compound & space group & system & theory & result \\
\hline
C$_{14}$H$_{8}$N$_{2}$O$_{6}$U & #2 & - & r2SCAN+rVV10 & out-of-plane distance between a layer's outermost nuclei 3.33 angstrom; interlayer spacing in the crystal 4.31 angstrom; shortest interlayer contact 2.28 angstrom \\
hcp Sc & #194 & (10$\bar{1}$0)-oriented surface, terminated by Sc over Sc & r²SCAN & directionally averaged tensile surface stress 0.7 N/m \\